Simulation summary

•N≡Al3 center near the interface of Al2O3 on Al0.25Ga0.75N(0001), 1.1 Å into the Al0.25Ga0.75N from interface 2, the N face, (000-1), of Al0.25Ga0.75N against Al2O3, total charge 0, reaction: N-H + H′2 → N-H′ + HH′ / r²SCAN (remark: one path at one site in one model; not checked against measurements) / E_rel of the initial state (ref. charge-neutral passivated site alone and free H2): 0.96 eV / transition-state energy relative to the isolated neutral passivated site and gas-phase H2: 2.94 eV / product-state energy referenced to the isolated neutral passivated defect and gaseous H2: 0.96 eV
a Ga dangling bond (backed by three As) near the interface of Al2O3 on In0.5Ga0.5As(110), 1.2 Å into the In0.5Ga0.5As from interface 1, the upper (110) face of In0.5Ga0.5As against Al2O3, total charge 0, reaction: Ga-H + H′2 → Ga-H′ + HH′ / RPBE (remark: one path at one site in one model; not checked against measurements) / E_rel of the initial state (ref. charge-neutral passivated site alone and free H2): 0.93 eV / transition-state energy relative to the isolated neutral passivated site and gas-phase H2: 1.60 eV / product-state energy referenced to the isolated neutral passivated defect and gaseous H2: 0.38 eV